Simulation summary

At the HSE03 level, CdZn3Ba4O4Se4 [Pm] (remark: doubtful: it includes the strain energy of another functional's geometry) shows a mixing energy relative to BaZnOSe and BaCdOSe in the Pm structure of 2.587 meV atom⁻¹. At the r²SCAN level, Ba4ZnCd3O4Se4 [Pm] (remark: doubtful: the cell and its end members may not have kept one structure) shows a mixing energy relative to BaZnOSe and BaCdOSe in the Pm structure of 6.676 meV atom⁻¹.